unpassivated a-HfO$_{2}$ slab without adsorbates, reaction [C4H9S]* + Hf(NMe2)4 → NMe2* + [C4H9S]Hf(NMe2)3 (Hf(NMe2)4 = tetrakis(dimethylamido)hafnium) at a full inhibitor layer of butanethiol (bound by BuSH → C4H9S* + H*; 0.8 per nm²), 1.19 nm² periodic slab model | rev-vdW-DF2//r²SCAN+rVV10 (remark: not checked against measurements; in the adsorbed product the ligand only bridges to the surface; one patch of a glass that a learned potential made) | reaction energy (from the separated reactants to the adsorbed products): -0.75 eV
H-covered Ru(0001) (1 ML, fcc sites), reaction Hf(MeCp)2Me(OMe) → Hf(MeCp)2(OMe)* + Me* (Hf(MeCp)2Me(OMe) = methoxo(methyl)bis(methylcyclopentadienyl)hafnium), 1.01 nm² periodic slab model | r²SCAN+rVV10 (remark: not checked against measurements) | reaction energy (from the separated reactants to the adsorbed products): -0.33 eV
Si(100)(2×1) saturated with one OH/H pair per dimer (all OH on one side of the row), reaction Si-H* + MoCl5 → Si-MoCl4* + HCl, 1.18 nm² periodic slab model | rev-vdW-DF2//r²SCAN+rVV10 (remark: not checked against measurements) | reaction energy (from the separated reactants to the adsorbed products): -0.33 eV | reaction energy (from the separated reactants to the separated products): -0.42 eV
bare W(110), reaction C3H7O* + H2O → iPrOH + OH* at a full inhibitor layer of isopropanol (bound by iPrOH → C3H7O* + ½ H2; 4.0 per nm²), 1.48 nm² cell | RPBE//r²SCAN+rVV10 (remark: r2SCAN+rVV10 missed its lab check on layers' densities and losses) | reaction energy (from the separated reactants to the adsorbed products): 0.08 eV | reaction energy (from the separated reactants to the separated products): -0.34 eV | reaction energy (from the separated reactants to the separated products, with the surface annealed): -0.48 eV | desorption energy of the gaseous product: -0.42 eV
clean Cu(111) surface, reaction [C6H6N]* + SiH3(NSi2H6) → NSi2H6* + [C6H6N]SiH3 at a full inhibitor layer of aniline (bound by aniline → C6H6N* + ½ H2; 5.4 per nm²), less one molecule per cell,, 1.48 nm² periodic slab model | rev-vdW-DF2//r²SCAN+rVV10 (remark: not checked against measurements; other bonds change too; the by-product is still bonded) | reaction energy (from the separated reactants to an intermediate that still holds the by-product): -0.07 eV
TiN(100) (clean surface), reaction [C7H8N]* + MoCl5 → Cl* + [C7H8N]MoCl4* at a full inhibitor layer of p-toluidine (bound by toluidine → C7H8N* + ½ H2; 5.6 per nm²), less one molecule per cell,, 1.78 nm² periodic slab model | rev-vdW-DF2//r²SCAN+rVV10 (remark: not checked against measurements; in the adsorbed product the ligand only bridges to the surface) | reaction energy (from the separated reactants to the adsorbed products): -0.41 eV
amorphous SiO$_{2}$ surface bearing 4.1 OH groups per nm², reaction O-[C3H9Si]* + Si(OH)(OtBu)3 → O-Si(OtBu)3* + [C3H9Si]OH (Si(OH)(OtBu)3 = tris(tert-butoxy)(hydroxy)silane) at a full inhibitor layer of (dimethylamino)trimethylsilane (bound by SiMe3(NMe2) + H* → SiC3H9* + C2H7N; 2.8 per nm²), less one molecule per cell,, 1.45 nm² periodic slab model | optB88-vdW//r²SCAN+rVV10 (remark: not checked against measurements; one patch of a glass that a learned potential made; the slab has a lower form) | reaction energy (from the separated reactants to the adsorbed products): -0.15 eV | reaction energy (from the separated reactants to the separated products): 0.30 eV
clean Mo(110) surface, reaction MoO2Cl2 → MoO2Cl2* (between the inhibitors) at a full inhibitor layer of hexanethiol (bound by HexSH → C6H13S* + ½ H2; 5.9 per nm²), less one molecule per cell,, 1.54 nm² periodic slab model | optB88-vdW//r²SCAN+rVV10 (remark: not checked against measurements; the inhibitors move aside, over an unknown barrier; the reference layer relaxed to a lower form) | reaction energy (from the separated reactants to the adsorbed products): -3.02 eV